DFT results

formula  symmetry  case  functional  remark  result
Sc2FeAl4Ge2  I4/mmm, No. 139  (100) surface, slab thickness = 8.0 Å  EV93  doubtful  calculated energy band gap 0.00 eV
TaAuAl  P4/nmm, No. 129  (100) surface, slab thickness = 8.5 Å  r2SCAN  -  mean nearest-neighbor separation 2.623 angstrom; separation of the film's two opposite outermost atomic planes 6.710 angstrom; smallest interatomic separation 2.579 angstrom